Calculated properties

[PBE] hexagonal VHfN2 (P-6m2) (remark: doubtful: it includes the strain energy of another functional's geometry): energy of formation = -1.2 eV per atom
[PET-MAD-S 1.6 (machine-learned potential)] monoclinic Bi6Nb5Ta (Cm): energy of formation = 0.2 eV per atom
[LDA] cubic WCdMg2Te6 (Fm-3m) (remark: doubtful: it includes the strain energy of another functional's geometry): energy of formation = 0.4 eV per atom
[LDA] orthorhombic MgSnO2 (Aem2) (remark: doubtful: it includes the strain energy of another functional's geometry): energy of formation = -1.9 eV per atom
[PBEsol] Pb4CdSe5 (I4/mmm): energy of formation = -0.5 eV per atom
[LDA] trigonal Pt2TaSe6 (P-3m1) (remark: doubtful: it includes the strain energy of another functional's geometry): energy of formation = -0.5 eV per atom
[LDA] cubic TiMnLa2O6 (Fm-3m): energy of formation = -3.3 eV per atom
[PBE+U] CsGdMnSe3 (Cmcm): energy of formation = -1.6 eV per atom
[PBEsol] rock-salt ZrC (Fm-3m): energy of formation = -0.9 eV per atom [observed: formation enthalpy = -196.6 kJ/mol (B1, 298 K)]
[r2SCAN] LuSe (F-43m) (remark: doubtful: it includes the strain energy of another functional's geometry): energy of formation = -1.5 eV per atom
[PBE+U] orthorhombic Mn4Bi2O9 (Pbam): energy of formation = -1.8 eV per atom
[revPBE] GeTiO4 (Cmmm): energy of formation = -2.2 eV per atom
[TPSS] hexagonal ruthenium monosilicide (RuSi) (P63/mmc): energy of formation = 0.1 eV per atom [observed: RuSi (phase not stated): formation enthalpy = -84.5 kJ/mol (298 K)]
[PBE] WC-type vanadium carbide (remark: doubtful): energy of formation = -0.2 eV per atom [observed: VC (Fm-3m): formation enthalpy = -101 kJ/mol, or -0.523 eV/atom (298 K)]
[PBEsol] cubic ordered Sc0.5Al0.5N (Fd-3m): energy of formation = -1.7 eV per atom
[PBE+D3(BJ)] rhombohedral antimony triiodide: energy of formation = -0.7 eV per atom [observed: formation enthalpy = -100.4 kJ/mol (hexagonal, 298 K)]